Computed values

formula & space group & system & method & closest separation of the Te atom pair [Å] \\
\hline
Ba$_{9}$K$_{9}$Sb$_{8}$Te & P1 & middle pair & r²SCAN & 5.807 \\